Simulation summary

Compound & System & Functional & Remark & Impurity-induced excess boundary resistance (resistance × area) [fΩ m²] & Specific resistance (resistance × area) [fΩ m²] & 1 − T̄ (T̄ = mean electron transmission probability) [%] & Landauer conductance divided by cross-sectional area [×10¹⁵ S/m²] \\
\hline
Ag at the Σ5 (210)[001] symmetric tilt grain boundary in fcc Cu & substituting for Cu, 7.0 solute atoms per nm² & LAK + Landauer transport & the same calculation in r2SCAN missed its lab check on pure metals' clean boundaries & 0.117 & 0.263 & 23.3 & 0.8854 \\
P at the Σ9 (114)[1-10] symmetric tilt grain boundary in bcc Mo & substituting for Mo, 4.75 solute atoms per nm² & r2SCAN + Landauer transport & this method missed its lab check on pure metals' clean boundaries; may not be converged & 0.352 & 1.24 & 60.4 & 0.4863 \\
C at the [0001]-tilt Σ7 (21-30) symmetric grain boundary in hcp Ru & interstitial, 1.64 solute atoms per nm² & PBEsol + Landauer transport & the same calculation in r2SCAN missed its lab check on pure metals' clean boundaries; may not be converged & 0.068 & 0.647 & 48.6 & 0.7504 \\
ruthenium occupying aluminum sites at a Σ7 (321)/[-111] symmetrical tilt boundary in RuAl with the CsCl structure & 3.0 solute atoms per nm² & r2SCAN + Landauer transport & this method missed its lab check on pure metals' clean boundaries; may not be converged & 0.23 & 1.35 & 64.8 & 0.4815 \\
tantalum on the Ni sublattice at the Σ3 (112)[1-10] symmetric tilt grain boundary in NiAl with the CsCl structure & 4.98 solute atoms per nm² & LAK + Landauer transport & the same calculation in r2SCAN missed its lab check on pure metals' clean boundaries; may not be converged & 0.928 & 1.23 & 56.4 & 0.4567 \\
F at the Σ11 (113)[1-10] STGB in fcc Rh & substituting for Rh, 2.78 solute atoms per nm² & r2SCAN + Landauer transport & this method missed its lab check on pure metals' clean boundaries & 0.135 & 0.329 & 43.7 & 1.329 \\